Computed values

crystal	space group	system	theory	remark	calculated bandgap energy [eV]
rhombohedral ordered Ta0.25Nb0.75N	#166	pressurized to 3 GPa	r²SCAN	-	0.00
GeSb2SeTe3	-	two-dimensional (2D) nanosheet	PBE0@PBE	doubtful: the step to a band edge, which was taken from another method's bands, may not hold here	1.61